compound; space group; functional; result
Y2NiFeO6; P21/c; HSE06; calculated band gap 0.0 eV
TbNi4P2; P42/mnm; r2SCAN; "reflectance (450 nm) 39 %; reflectance (550 nm) 48 %; reflectance (633 nm) 53 %; reflectance (650 nm) 54 %"
CoPt3; Imm2; r2SCAN; nearest neighbours (Co–Pt) 2.68 Å
BaMgAg4Zn2; R-3m; r2SCAN; "mean Bader charge (Ba) 1.21 e; mean Bader charge (Mg) 1.56 e; mean Bader charge (Ag) -0.72 e; mean Bader charge (Zn) 0.06 e"
La2AuGa3; Pmm2; r2SCAN; "permittivity at 633 nm (ε1) 1.6; permittivity at 633 nm (ε2) 13"
Sn2Se3; R-3c; r2SCAN+rVV10; states at the Fermi level 0.56 per eV per atom
Li4TlSbO6; C2/m; r2SCAN; "hole mass (along [101]) 0.59 m_e; hole mass (along b) 1.4 m_e; hole mass (along [10−1]) 9.0 m_e"
Ba3P3O10Br; P212121; r2SCAN; "electron mass (along a) 0.48 m_e; electron mass (along c) 0.49 m_e; electron mass (along b) 0.53 m_e"
Cu2HgGeSe2S2; Fmm2; r2SCAN shifted to the HSE06 gap; "calculated onset above band gap 0.03 eV; onset of direct absorption at 10 per μm 1.78 eV; direct absorption at 589 nm 16 per μm; efficiency of an ideal solar cell 0.5 μm thick by direct absorption 26.5 %"
KAgScCl5; C2/c; r2SCAN+rVV10; mean electron mass 2.00 electron masses
SrMgPt; Pnma; r2SCAN; bulk modulus 56 GPa
C14H7N4O12Rb; P-1; r2SCAN with spin–orbit coupling; "valence spin splitting 0.00 meV; valence spin splitting coefficient α 0.00 eV Å; conduction spin splitting 0.00 meV; conduction spin splitting coefficient α 0.00 eV Å"
LaYInAl; P4mm; r2SCAN; "reflectance (450 nm) 61 %; reflectance (550 nm) 61 %; reflectance (633 nm) 62 %; reflectance (650 nm) 62 %"
LaYTe6; Amm2; r2SCAN+rVV10; "elastic constant (C44) 15.5 GPa; elastic constant (C55) 14.9 GPa; elastic constant (C66) 53.1 GPa"
La2Pd3Sn4Ge; P-4m2; r2SCAN; "unscreened plasma energy of free electrons 3.89 eV; least unscreened plasma energy over polarisations 3.01 eV; lowest plasmon 12.53 eV; plasmonic quality −ε1/ε2 at 633 nm 0.18; sunlight absorbed by an opaque piece 41 %; daylight through a 10 nm film 27 %"
TaNb3Mo; P-1; r2SCAN; "mean Bader charge (Ta) 0.01 e; mean Bader charge (Nb) 0.22 e; mean Bader charge (Mo) -0.66 e"
Y3Ni7Cu2; R-3m; r2SCAN; bulk modulus 139 GPa
Lu2MgGe2; P4/mbm; r2SCAN; "electrons per atom (filled shells, Ge 4p) 3.2; band centre from the Fermi level (filled shells, Ge 4p) -3.00 eV"
La2RhPd4Sb3; P-4m2; r2SCAN; "electrons per atom (filled shells, Pd 4d) 9.3; band centre from the Fermi level (filled shells, Pd 4d) -3.38 eV; electrons per atom (filled shells, Sb 5s) 1.5; band centre from the Fermi level (filled shells, Sb 5s) -10.10 eV; electrons per atom (filled shells, Sb 5p) 3.4; band centre from the Fermi level (filled shells, Sb 5p) -3.59 eV"
CdAu2I4; I-4; r2SCAN+rVV10; calculated least direct gap with spin-orbit coupling 1.07 eV
Nb3W2Mo3; Immm; r2SCAN; "states at the Fermi level per eV per atom of its element (Nb 4d) 0.43; states at the Fermi level per eV per atom of its element (W 5d) 0.35; states at the Fermi level per eV per atom of its element (Mo 4d) 0.37"
Zr2CuSi4; Cmcm; r2SCAN; bulk modulus 135 GPa
Pd5AuTe; P4/mmm; r2SCAN; "absorption of a small sphere in water (400 to 700 nm) 18 μm²/μm³; absorption of a small sphere in water (700 to 1350 nm) 4.8 μm²/μm³"
Ba2Mg12Al7; P-3; r2SCAN; "field gradient Vzz (Ba) -3.68 ×10²¹ V/m²; field gradient's asymmetry (Ba) 0.00; quadrupole coupling size (Ba) 21.0 MHz; highest NQR line (Ba) 10.5 MHz"